First-principles data

Formula; Space group; System; Theory; Remark; Result; expt.
hcp Ni; P63/mmc; (0001) surface, 8.2 Å film; DFT-PBE; -; surface energy per unit area 1.8 J/m2; Ni (Fm-3m): mean surface energy 2.385 J/m² (high temperature, printed temperature unit doubtful)
rock-salt RbBr; Fm-3m; (110) surface, 14.9 Å film; DFT (LDA); -; electron affinity (EA) 2.1 eV; -
Co; Fm-3m; -; DFT-PBE; -; total magnetic moment per atom 1.6 μ_B/atom; saturation moment per atom 1.7 μB (close-packed cubic)
2H-SiC; P63mc; Ga substituting for Si, 5.56% Ga; revPBE; doubtful; "M_tot per cell 0.333 μ_B; largest on-site spin moment 0.028 μ_B"; -
(11-20) WC-type NbN surface; P-6m2; 4.4 Å thick film; DFT-PBEsol; -; DOS within ~0.2 eV of EF 0.927 states/eV per atom; -
herzenbergite (SnS); -; (110) facet, 7.6 Å thick film; DFT-PBE; -; electron affinity (EA) 4.1 eV; SnS (Pnma): electron affinity 3.65 eV (single crystal, 300 K, XPS and IPES)
orthorhombic TiNiSi; Pnma; (010) surface, 5.4 Å film; DFT-PBEsol; -; work function 4.6 eV; -
(010) ZnCd₂SeTe₂ surface; Imm2; 8.8 Å thick film; DFT (LDA); doubtful: it includes the strain energy of another functional's geometry; surface energy per unit area 0.4 J/m2; -
ZrHf₃SeS₃Te₄; Cm; -; DFT (LDA); doubtful: it includes the strain energy of another functional's geometry; mixing energy relative to Hf₃ZrSe₄Te₄ and Hf₃ZrS₄Te₄ in the Cm structure -0.706 meV/atom; -
NbH (niobium hydride); -; (001)-oriented film, film thickness ~8 Å; DFT-PBEsol; -; "unit-cell parameter a 3.159 angstrom; geometric thickness (center to center of the outermost atoms) 6.104 angstrom"; -
TaNb₃S₈ (tantalum niobium sulfide); P-3m1; -; r2SCAN+D3(BJ); -; "mass density 5.117 g/cm³; average nearest-neighbor distance 2.465 angstrom; unit-cell parameter a 6.742 angstrom; unit-cell edge length c 5.905 angstrom; average distance from Ta to its 6 nearest neighbors 2.459 angstrom; average distance from Nb to its 6 nearest neighbors 2.475 angstrom"; -
K2Sb2HfS6; P-3; (10-10) surface, 17.6 Å film; DFT-PBEsol; -; electron affinity (EA) 2.6 eV; -